First-principles data

[DFT-r2SCAN] Lu3RuRhIn4 [P-6]: theoretical density = 10.29 g/cm3, cohesive energy = 4.44 eV atom⁻¹, total density of states (TDOS) at E_F = 0.50 per eV per atom
[DFT-r2SCAN] LiIn [Fd-3m]: theoretical density = 5.08 g/cm3, cohesive energy = 2.35 eV atom⁻¹, total density of states (TDOS) at E_F = 0.16 per eV per atom; vs expt.: density 5.158 g/cm³ (single crystal, 293 K)
[DFT-r2SCAN] monoclinic ZrSe2S [P21/m, #11]: theoretical density = 4.94 g/cm3, energy above the lowest-energy combination of other phases = -13 meV atom⁻¹, cohesive energy = 4.74 eV atom⁻¹
[DFT-r2SCAN] trigonal Lu2YHg3 [P-3m1, #164]: theoretical density = 11.86 g/cm3, energy above the lowest-energy combination of other phases = 1 meV atom⁻¹, cohesive energy = 2.90 eV atom⁻¹, total density of states (TDOS) at E_F = 0.57 per eV per atom
[DFT-r2SCAN] cubic Li2AuAl [F-43m, #216]: theoretical density = 6.73 g/cm3, energy above the lowest-energy combination of other phases = -42 meV atom⁻¹, cohesive energy = 3.07 eV atom⁻¹, total density of states (TDOS) at E_F = 0.29 per eV per atom
[r2SCAN+U] Na3Fe6O10 [C2/c]: theoretical density = 4.57 g/cm3, energy above the lowest-energy combination of other phases = 49 meV atom⁻¹
[DFT-r2SCAN] orthorhombic ScMg4Au3 [Pbam, #55]: theoretical density = 8.04 g/cm3, energy above the lowest-energy combination of other phases = 34 meV atom⁻¹, cohesive energy = 3.22 eV atom⁻¹, total density of states (TDOS) at E_F = 0.51 per eV per atom
[DFT-r2SCAN] tetragonal YAu2Ge2 [I4/mmm, #139]: theoretical density = 10.54 g/cm3, energy above the lowest-energy combination of other phases = 93 meV atom⁻¹, cohesive energy = 4.23 eV atom⁻¹, total density of states (TDOS) at E_F = 0.24 per eV per atom